Formula; Space group; Case; Theory; Remark; Formation energy [eV]
Al2CuPt2MnTi2; P-4m2; neutral platinum vacancy (VPt) (site 2 of 2), 32-atom cell, from the pure elements; rev-vdW-DF2; doubtful: it includes the strain energy of another functional's geometry; 2.59